DFT-r2SCAN gives an ordered alloy with Se on 1 of 16 Ge sites in Ge (Fd-3m) (neutral Ge15Se cell of symmetry F-43m, in tension along [111], other stresses relaxed) (remark: not checked against measurements; earlier instabilities weren't tested) an ideal tensile strength (first maximum of the true stress) of 10.2 GPa, an engineering strain corresponding to the ideal tensile strength of 17.5 % and a solute-induced relative change in the host's ideal strength in tension of -29.7 %. rev-vdW-DF2 predicts that the band of the skeletal bend at N bonded to two C and Hf (mixed with the skeletal bend at Hf bonded to five N; 3 modes per cell) at the reacting site after the step N-H* + Hf(NEtMe)4 → N-Hf(NEtMe)3* + HNEtMe on NH2/H-terminated Si(100)-(2×1) (one of each per dimer, all NH2 on the same side of the dimer row) (1.2 nm² cell) (remark: not checked against measurements; the product may have lower forms) has an out-of-plane IR intensity per cell of 14 km/mol. DFT-HSE06 gives a H interstitial neighboring Y on the Hf site in HfZrO4 (Pc) (polar orthorhombic phase, Hf and Zr in alternate (001) planes, charge -1, spin 1/2, about C1 symmetry, nucleus: O with 1 H at 1.02 Å, 1 Hf at 2.11 Å, 1 Zr at 2.24 Å and 1 Y at 2.38 Å, 3.44 Å from the atom with the most spin) (remark: this charge is never the stable one) a p-projected spin magnetization within the atom's PAW sphere of 0.052 electrons. TASK predicts that Zn on Al's site near the interface of amorphous Al2O3 on amorphous InGaZnO4 (0.4 Å into the amorphous Al2O3 from interface 2, at a site bonded to 4 O) (remark: one site in one model; involves a charge at which the stack's own anions bond to each other; not converged with the cell's size; the same calculation in HSE06 missed its lab check) has an effective correlation energy U (negative for negative-U behavior), charge state 0 of 0.46 eV. RPBE//r²SCAN+rVV10 predicts that the reaction HBr(g) → Br(surface) + 1/2 H2(g) on silver (111) surface, bare before adsorption, with 4.6 × 10¹⁴ Br atoms/cm² adsorbed (0.86 nm² cell) (remark: r2SCAN+rVV10 missed its lab check) has a mean reaction energy between zero coverage and this coverage of -0.69 eV. DD-RSH-CAM + a hydrogenic model with r²SCAN's band mass predicts that Be on the Ga site in zinc-blende GaP (F-43m) (remark: this method missed its lab check) has a (0/−) defect level above the top of the valence band of 0.06 eV and a (0/−) defect level below the bottom of the conduction band of 2.25 eV. Experiment gives GaP (F-43m) a defect level above the valence band of 57 meV (for Be, acceptor, Ga site, low temperature) and a defect level above the valence band of 0.056 eV (for Be, acceptor). RPBE-D3(0) on r²SCAN+rVV10 geometries predicts that one Cl atom on free-standing monolayer h-BN with a four-atom hole (one B and its three neighbours) (at the transition state for passing through) (remark: bonds of the sheet break open) has a total magnetic moment of 1 μ_B. transition-state theory with Eckart tunneling on ωB97M-V//ωB97X-D3(BJ) gives the gas-phase metathesis of IrCl(CO)3 with SiH3N(CH3)2 to form Ir(N(CH3)2)(CO)3 and SiH3Cl (remark: not checked against measurements) a log10 of the high-pressure-limit rate constant (cm³ molecule⁻¹ s⁻¹) at 100 °C of -22.8, a log10 of the high-pressure-limit rate constant (cm³ molecule⁻¹ s⁻¹) at 200 °C of -21.4, a log10 of the high-pressure-limit rate constant (cm³ molecule⁻¹ s⁻¹) at 300 °C of -20.5 and a log10 of the high-pressure-limit rate constant (cm³ molecule⁻¹ s⁻¹) at 400 °C of -19.8. PBE0-D3(BJ)//ωB97X-D3(BJ) predicts that the reactant complex of the gas-phase ligand exchange Ni(CH2CHCH2)Cp + Al(N(CH3)2)3 → Ni(N(CH3)2)Cp + Al(CH2CHCH2)(N(CH3)2)2 (singlet) (remark: not checked against measurements) has a ΔH_298 with respect to the isolated reactants of -30.5 kJ mol⁻¹. DFT-r2SCAN gives an H atom (neighbours Zn at 1.73 Å (which has 3 O), In at 2.06 Å (5 O); nearest O at 2.51 and 2.67 Å) at an O vacancy holding one H (charge 0; as H on metal; the missing O was bonded to 2 In and 2 Zn; nearest metals Zn at 1.9 Å, In at 2.0 Å, In at 2.0 Å, Zn at 2.3 Å and Zn at 3.1 Å) in amorphous InGaZnO_x (In/Ga/Zn molar ratio 5/1/6) (remark: not checked against measurements; a learned potential made the glass; it may ionize in a larger cell; this form is never the stable one in HSE06) an isotropic part of the ¹H hyperfine tensor of 99 MHz, a principal hyperfine parameter Aii of ¹H (smallest in magnitude) of 96.0 MHz, a middle eigenvalue of the ¹H hyperfine matrix (ordered by magnitude) of 97.0 MHz and an A_max(¹H) (hyperfine principal value of largest magnitude) of 106 MHz. optB88-vdW//rev-vdW-DF2 gives AlH(2,4-pentanedionato) on the Al-terminated (10-11) facet of Ni2Al3 (acac: acetylacetonate) (remark: the same calculation in rev-vdW-DF2 missed its lab check) a reaction energy to form it from solid aluminum and gaseous CH4, H2O and H2 of 1.18 eV. PBE0-D3(BJ) on r²SCAN+rVV10 geometries predicts that the reaction Si-Si + HCl → Si-Cl + H-Si of one molecule with one Si-Si bond in amorphous SiOₓ with x = 1.75 (modelled as Si40O70) (at one 2.34 Å bond picked as typical, with the attacked Si bonded to 3 O and 1 Si, and the leaving Si to 3 O and 1 Si at angles of 102°, 115° and 120° to the bond) (remark: the same calculation in r2SCAN+rVV10 missed its lab check on reaction energies; the glass is a bond-switching model) has an energy of reaction from the separated gas molecule and glass, negative when energetically favored of 0.11 eV. r²SCAN with semicore states gives an O atom (bonded to 2 Ga and 1 Zn at 1.84 to 2.04 Å) in non-crystalline Ga-Zn oxide of metal composition Ga:Zn = 2:1 (defect-free, quenched sample 7) (remark: such values missed their lab check; a learned potential made the glass) a ¹⁷O quadrupole coupling constant (C_Q) of 5.30 MHz. DFT-r2SCAN gives a Ga atom (bonded to 4 O; 3.16 Å from the defect) at an O vacancy (charge 0; the missing O was bonded to 2 Ga and 1 Zn; nearest metals Ga at 1.6 Å, Ga at 1.6 Å, Zn at 2.3 Å, Ga at 2.9 Å and Ga at 3.2 Å) in amorphous Ga-Zn oxide (Ga:Zn = 5:1) (remark: such values missed their lab check; a learned potential made the glass) a ⁷¹Ga quadrupolar coupling constant C_Q of -11.0 MHz and an electric-field-gradient (EFG) asymmetry η of 0.58. BEEF-vdW on rescaled rev-vdW-DF2 geometries predicts that silicon interstitial in the subsurface region of Cu(100) (1.7 Si atoms/nm², most stable site 2.15 to 4.3 Å deep) (remark: the same calculation in rev-vdW-DF2 missed its lab check on pure metals; metastable, as a structure with a displaced host atom lies over 1 eV lower) has an absorption energy (Si taken from solid Si, negative if exothermic) of 2.27 eV and a relative energy (on-surface silicon taken as zero) of 2.03 eV. DD-PBE0 on HSE06 geometries gives Mg on the Ga site neighboring Cd on the Ga site in wurtzite GaN (charge -1, spin 1/2, about Cs symmetry, nucleus: Ga with 4 N at 1.92 to 1.97 Å, 4.43 Å from the atom with the most spin, mean of 2 alike) (remark: the isotropic part lacks core polarization) an A_iso(⁶⁹Ga) of -9.77 MHz and an anisotropic part (A∥ − a_iso)/2 of the ⁶⁹Ga hyperfine interaction of 1.06 MHz. r²SCAN ΔSCF on r²SCAN+rVV10 geometries gives a surface Hf atom (bonded to 6 O, and to N of the adsorbate; 1.9 Å below the adsorbate-free surface's top heavy atom) beside reacted Hf(NEtMe)4 (turned into C12H33HfN4 (with H from the slab, on Hf and O)) on hydroxylated monoclinic HfO2(-111), with 2.3 terminal OH, 2.3 bridging OH and 2.3 H2O per nm² (coverage 0.76 per nm²) (remark: its lab check passed, but had no case like this; other products may be lower; less sure for a transition metal in a compound) an EB(Hf 4f7/2) − EB(substrate Hf 4f7/2) of 0.06 eV, an initial-state component of the Hf 4f7/2 binding energy shift with respect to the substrate line of 0.13 eV and a relaxation contribution to the Hf 4f7/2 chemical shift with respect to the substrate peak of -0.07 eV. r²SCAN-D4/SMD//B3LYP-D4 gives Ti–O bond cleavage in Ti(OH)3-OTi(OH)3 (a cluster model of TiO2) by HF2⁻ in aqueous solution (4 further explicit waters, etchant at 1 mol/L, a path on which the metal first binds the new group) (remark: this method missed its lab check; includes the metal's uptake of water; the metal may hold too few waters; forms with a further bridge, which can be much lower, were left out) a G(product complex) − G(separated reactants) at 25 °C of -35.1 kJ mol⁻¹. RPBE + harmonic transition-state theory on rescaled r²SCAN geometries and vibrations gives interstitial He (He_i) diffusion in IrAl (Pm-3m) (under 1 bar of He, as if the solution stayed dilute and no compound formed) (remark: not checked against measurements; the real crystal is probably full of vacancies, unlike this ideal one) a log10 P (permeability in atoms/m/s, T = 100 °C) of -72.8, a log10 P (permeability in atoms/m/s, T = 400 °C) of -32.8 and a log10 P (permeability in atoms/m/s, T = 800 °C) of -14.3. DD-PBE0 on HSE06 geometries gives N on O's site next to P on Si's site in HfSiO4 (I41/amd) (charge +1, spin 1/2, about Cs symmetry, nucleus: Hf with 7 O at 2.11 to 2.42 Å and 1 N at 2.32 Å, 2.32 Å from the atom with the most spin) (remark: the isotropic part lacks core polarization) an A_iso(¹⁷⁷Hf) of -14.9 MHz and a dipolar ¹⁷⁷Hf hyperfine coupling constant T (A∥ = a_iso + 2T) of -0.60 MHz. r²SCAN+rVV10 predicts that N2 on freestanding 1L-WS2 (coverage 0.72 per nm², intact) has a closest nonbonded contact between adsorbate N and surface S of 3.61 Å and a largest-magnitude change in N-N bond length on adsorption (signed) of 0.001 Å. HSE06-D3(BJ)//r²SCAN+rVV10 gives the reaction (O)2Zr(NMe2)2* + H2O → (O)2Zr(NMe2)(OH)* + HNMe2 (co-reactant's ligand exchange; following O-H* + Zr(NMe2)4 → O-Zr(NMe2)3* + HNMe2 and then O-H* + O-Zr(NMe2)3* → (O)2Zr(NMe2)2* + HNMe2; the grafted Zr is bonded to four O of the surface) on hydroxylated monoclinic ZrO2(-111) with 4.5 bridging OH/nm² (1.33 nm² cell) (remark: r2SCAN+rVV10 missed its lab check on barriers; a higher saddle may lie on the way; the saddle covers only a later part of the step; the saddle covers only part of the step) a barrier for the back reaction out of an intermediate of 0.31 eV. ωB97M-V//ωB97X-D3(BJ) gives the gas-phase ligand exchange Sb(N(CH3)2)3 + AlCl3 → Sb(N(CH3)2)2Cl + Al(N(CH3)2)Cl2 (remark: not checked against measurements) a reaction enthalpy ΔHr (298 K) of -31.6 kJ mol⁻¹, a reaction free energy ΔG at 100 °C and 1 bar of -38.4 kJ mol⁻¹, a reaction free energy ΔG at 200 °C and 1 bar of -40.2 kJ mol⁻¹, a reaction free energy ΔG at 300 °C and 1 bar of -42.0 kJ mol⁻¹ and a reaction free energy ΔG at 400 °C and 1 bar of -43.8 kJ mol⁻¹. LAK on r²SCAN geometries gives a Zn atom (bonded to 4 O; 3.84 Å from the defect) at interstitial H (charge -1; as a hydroxyl; nearest metals Zn at 2.3 Å, Zn at 2.5 Å, Zn at 2.8 Å, Zn at 3.0 Å and Zn at 3.4 Å) in non-crystalline Ga-Zn oxide of metal composition Ga:Zn = 1:5 (remark: such values missed their lab check; a learned potential made the glass; metals trap two of the electrons, and in HSE06 such forms are almost never as stable as charge +1; includes a lasting rearrangement of the glass) a ⁶⁷Zn quadrupole coupling C_Q (eQV_zz/h) of 20.6 MHz. DFT-PBEsol predicts that an adsorbed Ta monomer on ML 1T-ZrS2 (remark: the same calculation in r2SCAN+rVV10 missed its lab check on metal adatoms) has an Ead, free-atom reference (negative for exothermic adsorption) of -6.920 eV. rev-vdW-DF2 gives SiH2Cl2 on Co/Si-terminated CoSi(100) at an EtCp precoverage of 1.9 per nm² (1.56 nm² cell) (remark: it may split as it lands) a shortest Si-Co distance (adsorbate Si, surface Co) of 2.19 Å, a shortest H-Co distance (adsorbate H, surface Co) of 1.53 Å, a shortest Cl-Co distance (adsorbate Cl, surface Co) of 2.38 Å, a longest Cl–Si bond in the adsorbed species of 2.29 Å and a longest Si–H bond in the adsorbed species of 1.87 Å. r²SCAN-D4/SMD//B3LYP-D4 gives wet-chemical scission of the organosilicate low-k model compound Si(OH)2F–CH3 at its Si–C bond by F⁻ plus NH4⁺ in aqueous medium (3 further explicit waters, etchant at 1 mol/L, its parts already together, associative path) (remark: this method missed its lab check) a free energy of the pre-reaction complex with respect to the isolated reactants at 25 °C of 3.6 kJ mol⁻¹, a relative Gibbs energy of TS1 (Si-F formation, 25 °C, separated reactants taken as zero) of 31.0 kJ mol⁻¹, a G_rel of the intermediate (adduct, 25 °C, separated reactants as reference) of 18.8 kJ mol⁻¹, a G(TS2) − ΣG(isolated reactants) for Si–C bond breaking with H transfer at 25 °C of 153.4 kJ mol⁻¹ and a G(product complex) − G(separated reactants) at 25 °C of -90.1 kJ mol⁻¹. optB86b-vdW on r²SCAN geometries gives Be on the Ru site in RuSi (Pm-3m) (rich limits set by the pure elements or spontaneous vacancies, ignoring other compounds) (remark: not checked against measurements) a solution energy of Be under Ru-rich conditions, relative to bulk Be of 2.19 eV and a solution energy of Be under Si-rich conditions, relative to bulk Be of 1.59 eV. HISS gives Ge on Si's site next to a vacancy of O in alpha-quartz SiO2 (P3221) (net spin 0 μB at charge +2 and 1 μB at charge +1) (remark: one charge is never the lowest (negative U); an unsure charge correction; one vibration describes it poorly; such values missed their lab check) a Huang–Rhys factor S for relaxation in charge state +2 from the geometry of charge state +1 of 100, an effective vibrational energy ħΩ of the charge +2 state along the +2/+1 configuration coordinate of 20 meV, a Huang–Rhys factor S for relaxation in charge state +1 from the geometry of charge state +2 of 100 and an effective vibrational energy ħΩ of the charge +1 state along the +2/+1 configuration coordinate of 31 meV. DFT-PBEsol gives wz-AlN:Li,Ta with 4.17% Li and 4.17% Ta as percentages of all cation sites (stress-free, one quasi-random Al44Li2Ta2N48 cell, lowest unconstrained path found for polarization reversal in 48 formula units) (remark: not checked against measurements) an energy barrier for polarization reversal of 75.2 meV per formula unit. DFT-r2SCAN gives As on Zn's site in MgZn7Se8 (F-43m) (an ordered alloy, on the 4b site with 4 Se neighbours at a mean 2.47 Å) a net atomic charge of As from Bader analysis, defect charge state +2 of 0.65 e, a net atomic charge of As from Bader analysis, defect charge state +1 of 0.65 e, a net atomic charge of As from Bader analysis, defect charge state 0 of 0.43 e and a net atomic charge of As from Bader analysis, defect charge state -1 of 0.19 e. HSE06 on r²SCAN geometries gives Cd-substituted AlP (F-43m, Al-site dopant fraction 6.25%, dopant concentration 1.5×10²¹ cm⁻³) (periodic array of neutral dopants, at the undoped r2SCAN lattice, no spin-orbit coupling) (remark: not checked against measurements) a cell volume times rms matrix element of the dopant potential between valence states separated by 0.81 Å⁻¹ and lying 0.16 eV from the band edge of 120 eV Å³.